First-principles data

Formula	Space group	System	Method	Remark	Work function Φ [eV]	experimental value
TiNbMo₂ (0 1 0) surface	Imm2	6.6 Å thick film	r2SCAN+rVV10	-	4.67	-
half-Heusler ZrPtSn (1 1 0) surface	-	13.6 Å thick film	optB88-vdW	-	4.02	-
osbornite (titanium nitride)	-	(0 0 1) slab, 4.2 Å thick film	rev-vdW-DF2	-	3.17	TiN (Fm-3m): work function 4.7 eV
orthorhombic nickel germanide (1 0 0) surface	Pnma	8.1 Å thick film	GGA-PBE	-	4.60	-
ordered Zr₀.₅Ti₀.₅N (1 1 0) surface	P4/mmm	4.5 Å thick film	GGA-PBE	-	2.51	-
MoP2	C2/m	(100) surface, 14.7 Å film	GGA-PBE	-	4.54	-
FeTaN2	P-6m2	(11-20) surface, 7.4 Å film	GGA-PBE	-	4.17	-
PtCu₂Al₂ (0 0 1) surface	C2/m	17.8 Å thick film	r²SCAN	-	3.76	-
Ruddlesden-Popper Sr₂FeO₄ (0 0 1) surface	-	12.4 Å thick film	GGA-PBE	-	2.48	-
tetragonal molybdenum dioxide (1 0 0) surface	-	9.3 Å thick film	LDA	doubtful	4.82	MoO2 (P21/c): work function 5.9 eV (photoemission spectroscopy)
WMo	-	(001) film, about 9 Å thick ({110} on the underlying cubic axes), with Nb for the outermost Mo	r²SCAN	-	4.69	-
TiSSe	-	two-dimensional crystal	r²SCAN	-	5.47	-